Simulation summary

[the learned potential PET-OMATPES, at its own relaxed structure and not DFT's] SnMnO4 in Pbcn, no. 60: ML-potential energy of formation for structures optimised with the same potential = -1.933 eV/atom, ML-potential decomposition energy (negative if stable, all structures relaxed with the same potential) = -10 meV per atom